At the ωB97M-V//PBE0-D3(BJ) in PySCF level, the gas-phase reaction Cu3Cl3 → 3 CuCl (remark: not checked against measurements; unsure, as CCSD(T) disagrees) shows a ΔH_diss at 298 K of 510.5 kJ/mol.
At the ωB97M-V//PBE0-D3(BJ) level, the gas-phase reaction [Al(iBu)3]2 → 2 Al(iBu)3 shows a dissociation enthalpy ΔH at 298 K of 72.1 kJ/mol, a ΔG (298 K, 1 bar) of 6 kJ/mol, a ΔG (500 K, 1 bar) of -38 kJ/mol and a ΔG (700 K, 1 bar) of -81 kJ/mol.
At the r2SCAN-D4//PBE0-D3(BJ) level, the gas-phase reaction [CoCl2]2 → 2 CoCl2 (remark: not checked against measurements; a ground state's spin is unsure) shows a dissociation enthalpy ΔH at 298 K of 126.3 kJ/mol.
According to r2SCAN-D4//PBE0-D3(BJ), the gas-phase reaction [BaH2]2 → 2 BaH2 (remark: not checked against measurements) has a dissociation enthalpy ΔH at 298 K of 238.7 kJ/mol.
According to ωB97M(2)//PBE0-D3(BJ), the gas-phase reaction [InH2(NH2)]2 → 2 InH2(NH2) (remark: not checked against measurements) has a dissociation enthalpy ΔH at 298 K of 211.1 kJ/mol.
According to PBE0-D3(BJ), the gas-phase reaction [B(SH)3]2 → 2 B(SH)3 (remark: not checked against measurements; the dimer is a loose pair) has a dissociation enthalpy ΔH at 298 K of 15.5 kJ/mol and a reaction entropy at a temperature of 298 K and a pressure of 1 bar of 136 J/(mol K).
According to ωB97M-V//PBE0-D3(BJ), the gas-phase reaction [InHCl2]2 → 2 InHCl2 (remark: not checked against measurements) has a dissociation enthalpy ΔH at 298 K of 127.6 kJ/mol, a ΔG (298 K, 1 bar) of 77 kJ/mol, a ΔG (500 K, 1 bar) of 40 kJ/mol and a ΔG (700 K, 1 bar) of 4 kJ/mol.
According to ωB97M-V//PBE0-D3(BJ), the gas-phase reaction [Zn(NEtMe)2]2 → 2 Zn(NEtMe)2 (remark: not checked against measurements) has a dissociation enthalpy ΔH at 298 K of 164.8 kJ/mol, a ΔG (298 K, 1 bar) of 97 kJ/mol, a ΔG (500 K, 1 bar) of 51 kJ/mol and a ΔG (700 K, 1 bar) of 7 kJ/mol.
At the r2SCAN-D4//PBE0-D3(BJ) level, the gas-phase reaction [Ba(OH)2]2 → 2 Ba(OH)2 (remark: not checked against measurements) shows a dissociation enthalpy ΔH at 298 K of 203.9 kJ/mol.
According to r2SCAN-D4//PBE0-D3(BJ), the gas-phase reaction [ZnMe(NEtMe)]2 → 2 ZnMe(NEtMe) (remark: not checked against measurements) has a dissociation enthalpy ΔH at 298 K of 126.0 kJ/mol.
According to PBE0-D3(BJ), the gas-phase reaction [Sc(tBu)3]2 → 2 Sc(tBu)3 (remark: not checked against measurements; the functionals disagree widely; a species has a lower, rearranged form) has a dissociation enthalpy ΔH at 298 K of 108.8 kJ/mol and a reaction entropy at a temperature of 298 K and a pressure of 1 bar of 253 J/(mol K).
According to CCSD(T)//PBE0-D3(BJ), the gas-phase reaction [BMe2(NMe2)]2 → 2 BMe2(NMe2) (remark: not checked against measurements) has a dissociation enthalpy ΔH at 298 K of 56.6 kJ/mol.
At the ωB97M-V//PBE0-D3(BJ) level, the gas-phase reaction [Zr(iPr)4]2 → 2 Zr(iPr)4 (remark: not checked against measurements; the dimer is a loose pair) shows a dissociation enthalpy ΔH at 298 K of 34.3 kJ/mol, a ΔG (298 K, 1 bar) of -28 kJ/mol, a ΔG (500 K, 1 bar) of -73 kJ/mol and a ΔG (700 K, 1 bar) of -117 kJ/mol.
At the ωB97M-V//PBE0-D3(BJ) level, the gas-phase reaction [ZnH(NEtMe)]2 → 2 ZnH(NEtMe) (remark: not checked against measurements; unsure, as CCSD(T) disagrees) shows a dissociation enthalpy ΔH at 298 K of 140.1 kJ/mol, a ΔG (298 K, 1 bar) of 80 kJ/mol, a ΔG (500 K, 1 bar) of 38 kJ/mol and a ΔG (700 K, 1 bar) of -2 kJ/mol.
At the rev-vdW-DF2//PBE0-D3(BJ) level, the gas-phase reaction Co2(CO)8 → 2 Co(CO)4 (remark: not checked against measurements) shows a ΔH_diss at 298 K of 146.6 kJ/mol.
According to ωB97M-V//PBE0-D3(BJ), the gas-phase reaction [Hf(OEt)4]2 → 2 Hf(OEt)4 (remark: not checked against measurements) has a dissociation enthalpy ΔH at 298 K of 170.9 kJ/mol, a ΔG (298 K, 1 bar) of 84 kJ/mol, a ΔG (500 K, 1 bar) of 25 kJ/mol and a ΔG (700 K, 1 bar) of -31 kJ/mol.
According to ωB97M-V//PBE0-D3(BJ), the gas-phase reaction [GaH2(NH2)]2 → 2 GaH2(NH2) (remark: not checked against measurements) has a dissociation enthalpy ΔH at 298 K of 184.6 kJ/mol, a ΔG (298 K, 1 bar) of 128 kJ/mol, a ΔG (500 K, 1 bar) of 89 kJ/mol and a ΔG (700 K, 1 bar) of 51 kJ/mol.
According to ωB97M(2)//PBE0-D3(BJ), the gas-phase reaction [La(NHMe)3]2 → 2 La(NHMe)3 (remark: not checked against measurements) has a dissociation enthalpy ΔH at 298 K of 203.4 kJ/mol.
At the ωB97M-V//PBE0-D3(BJ) level, the gas-phase reaction [InF]2 → 2 InF shows a dissociation enthalpy ΔH at 298 K of 136.4 kJ/mol, a ΔG (298 K, 1 bar) of 96 kJ/mol, a ΔG (500 K, 1 bar) of 68 kJ/mol and a ΔG (700 K, 1 bar) of 41 kJ/mol.
According to ωB97M-V//PBE0-D3(BJ), the gas-phase reaction [GeF2]2 → 2 GeF2 (remark: not checked against measurements) has a dissociation enthalpy ΔH at 298 K of 94.6 kJ/mol, a ΔG (298 K, 1 bar) of 45 kJ/mol, a ΔG (500 K, 1 bar) of 11 kJ/mol and a ΔG (700 K, 1 bar) of -22 kJ/mol.
At the PBE0-D3(BJ) level, the gas-phase reaction [Li(OiPr)]2 → 2 Li(OiPr) (remark: not checked against measurements) shows a dissociation enthalpy ΔH at 298 K of 242.9 kJ/mol and a reaction entropy at a temperature of 298 K and a pressure of 1 bar of 173 J/(mol K).
At the r2SCAN-D4//PBE0-D3(BJ) level, the gas-phase reaction [AlMe2F]2 → 2 AlMe2F shows a dissociation enthalpy ΔH at 298 K of 189.6 kJ/mol.
According to PBE0-D3(BJ), the gas-phase reaction Ni2Cl4 → 2 NiCl2 (remark: not checked against measurements; a ground state's spin is unsure) has a ΔH_diss at 298 K of 131.2 kJ/mol and an entropy change on reaction at a temperature of 298 K and a pressure of 1 bar of 146 J/(mol K).
According to ωB97M(2)//PBE0-D3(BJ), the gas-phase reaction [Ag(NEtMe)]2 → 2 Ag(NEtMe) (remark: not checked against measurements) has a dissociation enthalpy ΔH at 298 K of 215.3 kJ/mol.
At the r2SCAN-D4//PBE0-D3(BJ) level, the gas-phase reaction [GaCl2(OAc)]2 → 2 GaCl2(OAc) (remark: not checked against measurements) shows a dissociation enthalpy ΔH at 298 K of 105.6 kJ/mol.
At the PBE0-D3(BJ) level, the gas-phase reaction [BH2Br]2 → 2 BH2Br (remark: not checked against measurements) shows a dissociation enthalpy ΔH at 298 K of 115.4 kJ/mol and a reaction entropy at a temperature of 298 K and a pressure of 1 bar of 170 J/(mol K).
According to ωB97M-V//PBE0-D3(BJ), the gas-phase reaction [InCl2(NEtMe)]2 → 2 InCl2(NEtMe) (remark: not checked against measurements) has a dissociation enthalpy ΔH at 298 K of 251.5 kJ/mol, a ΔG (298 K, 1 bar) of 185 kJ/mol, a ΔG (500 K, 1 bar) of 139 kJ/mol and a ΔG (700 K, 1 bar) of 94 kJ/mol.
At the CCSD(T)//PBE0-D3(BJ) level, the gas-phase reaction [GaF]2 → 2 GaF shows a dissociation enthalpy ΔH at 298 K of 85.9 kJ/mol.
At the ωB97M(2)//PBE0-D3(BJ) level, the gas-phase reaction [In(tBu)3]2 → 2 In(tBu)3 (remark: the dimer is a loose pair) shows a dissociation enthalpy ΔH at 298 K of 39.6 kJ/mol.
At the ωB97M-V//PBE0-D3(BJ) in PySCF level, the gas-phase reaction [ZnMe(SH)]2 → 2 ZnMe(SH) (remark: not checked against measurements) shows a dissociation enthalpy ΔH at 298 K of 84.7 kJ/mol.
At the ωB97M(2)//PBE0-D3(BJ) level, the gas-phase reaction [PbBr2]2 → 2 PbBr2 (remark: not checked against measurements) shows a dissociation enthalpy ΔH at 298 K of 122.9 kJ/mol.
According to r2SCAN-D4//PBE0-D3(BJ), the gas-phase reaction [Ca(OH)2]2 → 2 Ca(OH)2 (remark: not checked against measurements) has a dissociation enthalpy ΔH at 298 K of 252.7 kJ/mol.